{"compound": "RuPdNi2Si2Ge2", "space_group": "Pm", "method": "PET-OMat-S (machine-learned potential)", "frequency of the lowest Γ-point optical mode (negative values denote imaginary frequencies) [cm^-1]": 106.1}
{"compound": "InGaSe2", "space_group": "I222", "system": "+0.5% uniaxial strain along [010]", "method": "DFT (PBEsol)", "maximum first-shell bond length around gallium [Å]": 3.373, "mean strain normal to the load axis [%]": -0.107}
{"compound": "MgRu6As2P2", "space_group": "#38", "system": "+2% (001) biaxial strain", "method": "DFT (PBE)", "maximum first-shell bond length around magnesium [Å]": 3.039, "ε_⊥ (normal to the (001) plane) [%]": -1.844}
{"compound": "AgCuHgI4", "space_group": "#16", "system": "-1% (001) biaxial strain", "method": "DFT (PBE)", "calculated smallest direct gap [eV]": 0.614}
{"compound": "Mg6S3Te2Se", "space_group": "#157", "system": "-0.5% (0001) biaxial strain", "method": "DFT (PBE)", "energy relative to the unstrained structure [meV per atom]": 0.321, "mean in-plane stress σ_∥ (positive = tensile) [GPa]": -0.382}
{"compound": "ordered AlSe0.5S0.5", "system": "sheet", "method": "DFT (PBEsol)", "E_vac − E_CBM [eV]": 4.07}
{"compound": "PbFe2SnO6", "space_group": "Fm-3m", "method": "DFT (PBEsol)", "DOS within ~0.2 eV of E_F [states/eV per atom]": 0.406, "spin polarization around the Fermi energy [%]": -5.19, "maximum atom-resolved spin moment [μ_B]": 2.661}
{"compound": "HfZrO4", "space_group": "Cmmm", "system": "+1.5% biaxial strain in the (001) plane, other dimensions held", "method": "GW (G₀W₀@PBE)", "calculated smallest direct gap [eV]": 5.016}
{"compound": "SrMgOS", "space_group": "#160", "method": "DFT (PBE)", "unit-cell edge length a [Å]": 3.714, "unit-cell edge length c [Å]": 18.14, "theoretical density [g cm⁻³]": 3.679, "average distance from each atom to its closest neighbor [Å]": 2.512, "shortest Sr–X distance (X in the first shell) [Å]": 2.509, "maximum first-shell bond length around strontium [Å]": 2.509}
{"compound": "In3GaTe4", "space_group": "P3m1", "system": "-3% biaxial strain in the (0001) plane", "method": "PET-OMAD-S+D3(BJ) (machine-learned potential)", "volume [A^3/atom]": 30.1}
{"compound": "Ga2AlSbAs2", "space_group": "#8", "method": "PET-OMat-S (machine-learned potential)", "formation energy per atom [eV atom⁻¹]": -0.29}
{"compound": "LaYNb2O8", "space_group": "#5", "system": "+3% (010) biaxial strain", "method": "DFT (PBEsol)", "unit-cell edge length a [Å]": 7.327, "b [Å]": 10.90, "unit-cell edge length c [Å]": 5.261, "theoretical density [g cm⁻³]": 5.638, "average distance from each atom to its closest neighbor [Å]": 1.977, "shortest O–X distance (X in the first shell) [Å]": 1.853}